Computed values

Crystal; Symmetry; Method; Net moment [μB per atom]
ReO(PO4); P4/n; r2SCAN; 0.00